Q: What does PBE+D3(BJ) give for Ag2PNS4 [Cm] (+1.6% biaxial strain in the (001) plane)?
A: The maximum first-shell bond length around nitrogen is 1.645 Å and the ε_⊥ (normal to the (001) plane) is -2.028 %.

Q: What does PBE give for CN2NbTa2 [Pm, monoclinic] (+3% biaxial strain in the (100) plane)?
A: The maximum first-shell bond length around nitrogen is 2.245 Å and the ε_⊥ (normal to the (100) plane) is -2.051 %.

Task: estimate the PBE result for Sc5InN6 [C2/m] (+0.8% biaxial strain in the (001) plane).
Answer: maximum first-shell bond length around nitrogen 2.350 Å and ε_⊥ (normal to the (001) plane) -0.524 %

Task: estimate the PBEsol result for Ge2HfN4 [Pm] (+1.5% biaxial strain in the (010) plane).
Answer: maximum first-shell bond length around nitrogen 2.124 Å and ε_⊥ (normal to the (010) plane) -0.777 %

Q: What does r2SCAN give for Nb3MoN4 [Pmm2]?
A: The maximum first-shell bond length around nitrogen is 2.234 Å.

Task: estimate the PBEsol result for N2OTiZr [Cm, monoclinic] (at 20 GPa).
Answer: maximum first-shell bond length around nitrogen 2.235 Å and volumetric change -7.012 %

Q: What does LDA give for C2N3Nb2W3 [Pm, monoclinic] (+1% biaxial strain in the (010) plane)?
A: The maximum first-shell bond length around nitrogen is 2.219 Å and the ε_⊥ (normal to the (010) plane) is -0.418 %.

Task: estimate the PBEsol result for NOTa [C2/m, monoclinic] (+0.8% uniaxial strain along [001]).
Answer: maximum first-shell bond length around nitrogen 2.203 Å and mean ε_trans -0.257 %

Q: What does r2SCAN give for AlGa2N3 [Immm, orthorhombic] (+1% uniaxial strain along [001])?
A: The maximum first-shell bond length around nitrogen is 2.136 Å and the mean ε_trans is -0.194 %.

Task: estimate the r2SCAN result for N4NbTaZr2 [Pmm2, orthorhombic] (+1% biaxial strain in the (001) plane).
Answer: maximum first-shell bond length around nitrogen 2.306 Å and ε_⊥ (normal to the (001) plane) -0.581 %

Task: estimate the PBE result for CN4Ti5 [Immm, orthorhombic] (-1.6% uniaxial strain along [001]).
Answer: maximum first-shell bond length around nitrogen 2.142 Å and mean ε_trans 0.361 %

Q: What does PBE give for AlGa3N4 [Cm, monoclinic] (+3% biaxial strain in the (001) plane)?
A: The maximum first-shell bond length around nitrogen is 2.029 Å and the ε_⊥ (normal to the (001) plane) is -2.426 %.